Computed values

Hf3Ru3SiP2 (No. 189) by r2SCAN meta-GGA -> average Bader volume of Hf 12.6 Å^3, average Bader volume of Ru 17.1 Å^3, average Bader volume of Si 12.3 Å^3, average Bader volume of P 17.1 Å^3
MgC2O4 (anhydrous magnesium oxalate) (No. 14) by r2SCAN meta-GGA -> average Bader volume of Mg 4.9 Å^3, average Bader volume of C 3.7 Å^3, average Bader volume of O 14.5 Å^3
pyrochlore Mn2In2O7 by r²SCAN+U -> average Bader volume of Mn 6.7 Å^3, average Bader volume of In 11.4 Å^3, average Bader volume of O 11.3 Å^3
BaTiO3 (P21/m) by r2SCAN meta-GGA -> average Bader volume of Ba 26.9 Å^3, average Bader volume of Ti 7.8 Å^3, average Bader volume of O 17.8 Å^3